DFT results

Formula & Space group & System & Theory & Remark & Result \\
\hline
Ru2Al3(110) surface (Os2Al3 prototype) with one carbon adatom per simulation cell & - & cell cross-section parallel to the surface: 155 Å² & LAK + Boltzmann transport & the same calculation in r2SCAN missed its lab check on pure metals & fraction of drift momentum lost in surface scattering, 1 - p (0 if specular) 0.494; ⟨Δρ·d⟩ per surface, average over current directions, thick film 25.36 μΩ cm nm; surface-scattering contribution to the resistivity–thickness product per surface, thick-film limit, current along [1-10] 18.62 μΩ cm nm; surface-scattering contribution to the resistivity–thickness product per surface, thick-film limit, current along [001] 32.14 μΩ cm nm; effective diffuse-scattering area per defect 13.5 Å²; rise in ρd above the clean-surface value, normalised to one defect per nm² 6.94 μΩ cm nm \\
Si(110), with one H on each top Si atom & - & band of the antisymmetric Si-C stretch of CH3 bonded to Si (mixed with the rock of CH3 bonded to Si; one mode per cell) at the reacting site after the step Si-H* + SiMe3(NMe2) → Si-SiMe3* + HNMe2, 1.3 nm² cell & DFT-PBEsol & the product may have lower forms & harmonic normal-mode frequency 667 cm-1 \\
m-zirconium dioxide & - & H_i–O_i complex, charge 0, spin 1/2, about C1 symmetry, nucleus: O with 1 H at 0.97 Å and 3 Zr at 2.28 to 2.40 Å, part of the defect, 2.04 Å from the atom with the most spin & PBEsol on HSE06 geometries & this charge is never the stable one & ¹⁷O isotropic hyperfine coupling constant -59.0 MHz; anisotropic part b of the ¹⁷O hyperfine interaction (A∥ = a_iso + 2b) -44.3 MHz; ¹⁷O quadrupolar coupling constant C_Q 4.36 MHz; site spin magnetisation (Voronoi-cell integration) 0.258 electrons \\
amorphous Al2O3 with 7.2 OH per nm² & - & reaction [C2H3O2]* + Mo(cht)(CO)3 → [C2H3O2]Mo(cht)(CO)2* + CO (Mo(cht)(CO)3 = tricarbonyl(cycloheptatriene)molybdenum) at a full inhibitor layer of acetic acid (bound by AcOH + OH* → C2H3O2* + H2O; 5.4 per nm²), 1.11 nm² cell, gas at 10 Pa & transition-state theory on ωB97M-V//r²SCAN+rVV10 & not checked against measurements; an unconfirmed saddle; one patch of a glass that a learned potential made; the reference layer relaxed to a lower form; the slab has a lower form; with estimated vibrations & log10 of the net rate per site in s⁻¹ at 150 °C, for this reaction in the absence of competing ones -12.6; log10 of the net rate per site in s⁻¹ at 250 °C, for this reaction in the absence of competing ones -10.4; log10 of the net rate per site in s⁻¹ at 350 °C, for this reaction in the absence of competing ones -8.8 \\
bcc W bicrystal with interstitial B at its Σ3 (111)[1-10] symmetric tilt boundary & - & GB coverage of one B atom per 0.17 nm², uniaxial strain along the GB normal at 0 K with no lateral strain, 30-site bicrystal supercell, shortest dimension 4.5 Å, 14 Å between GBs, zero strain at the solute-free bicrystal length, positive in tension & RPBE & - & normal stress σ_n (ε = 0%) -6.1 GPa; normal stress σ_n (ε = 3%) 7.4 GPa; normal stress σ_n (ε = 6%) 17.8 GPa; normal stress σ_n (ε = 9%) 25.3 GPa; normal stress σ_n (ε = 12%) 30.8 GPa; normal stress σ_n (ε = 15%) 35.0 GPa \\
In-Ga-Zn oxide (amorphous, 4:1:1 metal atomic ratio) & - & O atom (neighbours Ga at 1.96 Å (which has 4 O), In at 2.11 Å (5 O), In at 2.16 Å (5 O), In at 2.65 Å (6 O); 1.96 Å from the defect) at an O vacancy (charge +2; the missing O was bonded to 3 In and 1 Ga; nearest metals In at 2.2 Å, In at 2.3 Å, In at 2.4 Å, Ga at 2.4 Å and In at 3.1 Å) & LAK on r²SCAN geometries & such values missed their lab check; a learned potential made the glass & ¹⁷O quadrupolar coupling constant C_Q 3.22 MHz; EFG tensor asymmetry 0.61 \\
V_O+NH near the interface of amorphous Al2O3 on amorphous InGaZn4O7 & - & in the amorphous Al2O3, 0.1 Å away from interface 1 & DFT-r2SCAN & one site in one model; shallow levels aren't counted; the passivant doesn't stay bonded at the defect; includes a wider rearrangement of the stack & stable defect charge at E_F − E_V = 0, with E_V that of a-InGaZn4O7 2 e; charge state of lowest formation energy at the conduction band minimum of amorphous InGaZn4O7 0.00 e \\
the gas-phase dissociative ionization e⁻ + Si(iBu)F2 → Si(iBu)F + F⁺ + 2 e⁻ & - & - & B2GP-PLYP-D3(BJ)//ωB97X-D3(BJ) & not checked against measurements & thermochemical threshold at 0 K 22.57 eV \\
P42/nmc tetragonal HfO2 containing 6.25% silicon on the metal sites & - & ε_xx = ε_yy = +2% referred to the polar phase's (111) plane, this phase's own lowest-energy orientation, one SQS realization, Hf30Si2O64 & r²SCAN+rVV10 & the tetragonal cell is distorted, and is tetragonal only on average & mean Born effective charge on Si atoms 3.80 e; mean Born effective charge on Hf atoms 5.18 e; mean Born effective charge on O atoms -2.55 e \\
gallium(III) nitride (GaN) & P63mc & WZ, (11-20)[0001] shear loading, other σ_ij = 0 & DFT-r2SCAN & past the first instability in r2SCAN & strain normal to the shear plane at 35% shear strain -6.3 %; strain normal to the shear plane at 36.8% shear strain -7.4 %; strain normal to the shear plane at 38.5% shear strain -8.6 %; strain normal to the shear plane at 39.4% shear strain -9.6 % \\
diamond-cubic Ge (Fd-3m) with 3.12% of its atoms replaced by P (1.4×10²¹ cm⁻³) & - & non-SOC calculation, ordered array of neutral impurities, host at its undoped r2SCAN lattice constants, conduction band edge defined at L & DFT-r2SCAN & not checked against measurements & ΔE_V on doping (host-core aligned) -0.127 eV; band-unfolding weight of the VBM state 97 %; atom-projected weight of P at the valence band edge E_V 2.4 %; CBM shift upon doping, with host-core alignment -0.161 eV; spectral weight retained by the conduction band edge 96 %; P-projected weight of the conduction-band edge 4.3 % \\
3C-SiC & F-43m & Ag on C's site, charge +3, no free-carrier scattering & PBEsol (partly with r²SCAN force constants) + T-matrix and Boltzmann transport & the same calculation in r2SCAN missed its lab check on dopants that give free carriers; the defect's scattering is probably a little low; rough, as it's largely extrapolated to long waves; from a small supercell, whose images affect the defect strongly & lattice thermal conductivity (LTC) with 1 × 10^21 defects/cm^3 at T = 300 K 43.1 W/(m K) \\